Calculated properties

- trigonal Zr$_3$TiC$_2$Sb$_2$ (P3m1, #156): r2SCAN meta-GGA electrons per atom (filled shells, Zr 4d) 3.0, electrons per atom (filled shells, Ti 3d) 2.8, band centre from the Fermi level (filled shells, Ti 3d) -2.31 eV, electrons per atom (filled shells, C 2p) 3.3, band centre from the Fermi level (filled shells, C 2p) -3.35 eV, electrons per atom (filled shells, Sb 5s) 1.6
- rhombohedral Hf$_4$NbC$_5$ (R$\bar{3}$m, #166): r2SCAN meta-GGA electrons per atom (filled shells, Hf 5d) 2.8, electrons per atom (filled shells, Nb 4d) 3.8, electrons per atom (filled shells, C 2p) 3.3, band centre from the Fermi level (filled shells, C 2p) -3.33 eV
- Sc4Ni2InGe4 (C2/m): r2SCAN meta-GGA electrons per atom (filled shells, Sc 3d) 1.9, band centre from the Fermi level (filled shells, Sc 3d) -2.06 eV, electrons per atom (filled shells, Ni 3d) 8.9, band centre from the Fermi level (filled shells, Ni 3d) -2.10 eV, electrons per atom (filled shells, In 5s) 1.1, band centre from the Fermi level (filled shells, In 5s) -6.38 eV
- tetragonal Ni$_3$CuGa$_2$ (P4/mmm, #123): r2SCAN meta-GGA electrons per atom (filled shells, Ga 4p) 2.5, band centre from the Fermi level (filled shells, Ga 4p) -4.70 eV
- monoclinic Tl$_3$Pu$_2$ZrS$_6$ (C2/m, #12): r2SCAN+rVV10 electrons per atom (filled shells, Tl 6s) 1.8, band centre from the Fermi level (filled shells, Tl 6s) -5.87 eV, electrons per atom (filled shells, Tl 6p) 0.9, electrons per atom (filled shells, Pu 6d) 2.0, electrons per atom (filled shells, Pu 5f) 5.5, band centre from the Fermi level (filled shells, Pu 5f) -0.94 eV
- tetragonal TiAgAu$_2$ (P4/mmm, #123): r2SCAN meta-GGA electrons per atom (filled shells, Ti 3d) 2.9, band centre from the Fermi level (filled shells, Ti 3d) -2.01 eV, electrons per atom (filled shells, Ag 4d) 9.9, band centre from the Fermi level (filled shells, Ag 4d) -4.56 eV, electrons per atom (filled shells, Au 5d) 9.7, band centre from the Fermi level (filled shells, Au 5d) -4.94 eV
- monoclinic C$_{12}$H$_{17}$OP (P2$_1$, #4): r2SCAN+rVV10 electrons per atom (filled shells, C 2p) 3.1, band centre from the valence band top (filled shells, C 2p) -4.08 eV, electrons per atom (filled shells, H 1s) 0.7, band centre from the valence band top (filled shells, H 1s) -4.71 eV, electrons per atom (filled shells, P 3p) 1.9, band centre from the valence band top (filled shells, P 3p) -4.33 eV
- trigonal La$_9$Ru$_2$Ir$_4$ (P$\bar{3}$c1, #165): r2SCAN meta-GGA electrons per atom (filled shells, La 5d) 2.1, band centre from the Fermi level (filled shells, La 5d) -2.12 eV, electrons per atom (filled shells, La 4f) 0.2, band centre from the Fermi level (filled shells, La 4f) -1.89 eV, electrons per atom (filled shells, Ru 4d) 7.5, band centre from the Fermi level (filled shells, Ru 4d) -1.68 eV
- Y3Co4B4C3 (I4/mmm): r2SCAN meta-GGA electrons per atom (filled shells, C 2p) 3.3, band centre from the Fermi level (filled shells, C 2p) -3.12 eV
- CuIn2PS2 (I-4m2): r2SCAN meta-GGA electrons per atom (filled shells, Cu 3d) 9.8, band centre from the valence band top (filled shells, Cu 3d) -1.56 eV, electrons per atom (filled shells, In 5s) 1.0, band centre from the valence band top (filled shells, In 5s) -6.91 eV, electrons per atom (filled shells, In 5p) 1.6, electrons per atom (filled shells, P 3p) 3.9
- Mg3RuRh2In3 (P-62m): r2SCAN meta-GGA electrons per atom (filled shells, Ru 4d) 7.7, band centre from the Fermi level (filled shells, Ru 4d) -1.64 eV, electrons per atom (filled shells, Rh 4d) 8.7, band centre from the Fermi level (filled shells, Rh 4d) -1.95 eV, electrons per atom (filled shells, In 5s) 1.3, band centre from the Fermi level (filled shells, In 5s) -6.03 eV
- rhombohedral Cs$_2$(AsF$_6$)Cl (R$\bar{3}$m, #166): r2SCAN meta-GGA electrons per atom (filled shells, Cs 5p) 6.0, band centre from the valence band top (filled shells, Cs 5p) -6.21 eV, electrons per atom (filled shells, As 4s) 0.6, band centre from the valence band top (filled shells, As 4s) -11.00 eV, electrons per atom (filled shells, As 4p) 0.9, band centre from the valence band top (filled shells, As 4p) -7.24 eV
- La2FeCoSi2 (P-4m2): r2SCAN meta-GGA electrons per atom (filled shells, La 5d) 2.4, band centre from the Fermi level (filled shells, La 5d) -1.95 eV, electrons per atom (filled shells, La 4f) 0.2, band centre from the Fermi level (filled shells, La 4f) -1.64 eV, electrons per atom (filled shells, Fe 3d) 6.9, band centre from the Fermi level (filled shells, Fe 3d) -1.79 eV
- monoclinic Cd$_2$PtI$_8$ (C2/m, #12): r2SCAN+rVV10 electrons per atom (filled shells, Cd 4d) 10, band centre from the valence band top (filled shells, Cd 4d) -8.04 eV, electrons per atom (filled shells, Pt 5d) 8.6, band centre from the valence band top (filled shells, Pt 5d) -3.56 eV, electrons per atom (filled shells, I 5p) 5.3, band centre from the valence band top (filled shells, I 5p) -1.80 eV
- EuBCO (Ba$_2$EuCu$_3$O$_7$): r2SCAN meta-GGA electrons per atom (filled shells, Cu 3d) 9.2, band centre from the Fermi level (filled shells, Cu 3d) -2.75 eV, electrons per atom (filled shells, O 2p) 5.1, band centre from the Fermi level (filled shells, O 2p) -2.62 eV
- tetragonal Sc$_2$Ru$_5$SiB$_2$ (P4/mbm, #127): r2SCAN meta-GGA electrons per atom (filled shells, Sc 3d) 1.8, band centre from the Fermi level (filled shells, Sc 3d) -2.23 eV, electrons per atom (filled shells, Ru 4d) 7.4, band centre from the Fermi level (filled shells, Ru 4d) -2.48 eV, electrons per atom (filled shells, Si 3p) 2.7, band centre from the Fermi level (filled shells, Si 3p) -3.91 eV